Simulation summary

crystal; space group; system; theory; remark; result
YbGdCu4; I-4m2; -; MACE-MPA-0 (machine-learned potential); -; mean atomic volume 17 Å3/atom
ordered PbSe0.5Te0.5; I4_1/amd; neutral lead vacancy, 32-atom supercell, referenced to the pure elements; hybrid DFT (HSE06); doubtful: it includes the strain energy of another functional's geometry; defect formation enthalpy ΔH_f 2.6 eV
Y5InSe4; I4/m; neutral indium-on-yttrium antisite defect (next to 2 In and 4 Se), 30-atom supercell, referenced to the pure elements; DFT-PBEsol; -; defect formation enthalpy ΔH_f 2.5 eV
Ag2InAsSe4; Aem2; -; DFT (r2SCAN); doubtful; directionally averaged hole effective mass (harmonic mean) 1.330 m0
V2CGe (11-20) surface; R3m; slab thickness = 7.4 Å; SevenNet-l3i5 (machine-learned potential); -; surface energy γ 2.3 J m-2
HfMo11Ge4; Cc; dopants on mutually distant sites; hybrid DFT (HSE06); doubtful: it includes the strain energy of another functional's geometry; energy of the pair relative to the two isolated defects 0.039 eV
anatase TiO2; I41/amd; (101) surface, 3.5 Å film; PBEsol+DMFT; -; "largest paramagnetic-state d-shell local moment at long times 0.000 Bohr magnetons; largest instantaneous d-shell magnetic moment 1.191 Bohr magnetons"
Hf2ZrTi5N8; R3m; -; hybrid DFT (HSE06); -; density of states N(E) averaged over approximately E_F ± 0.4 eV 0.313 states/eV per atom